DFT results

ThAu2Ge2 (I4/mmm, tetragonal) | DFT (PBE) | formation energy from the elements: -0.45 eV per atom
SrPtIn2 (Cmcm) | r2SCAN meta-GGA | formation energy from the elements: -0.80 eV per atom